Ca3Ni2Zn2P4 [P-3m1, trigonal]; DFT (r2SCAN); volume: 18 Å³ per atom
Ga3AlN4 [Pm, monoclinic]; hybrid DFT (HSE06); volume: 11 Å³ per atom
Ca2Sn2AsP3 [C2]; r2SCAN+rVV10; volume: 27 Å³ per atom
ScGe3Te6 [P-1, triclinic]; r2SCAN+rVV10; volume: 32 Å³ per atom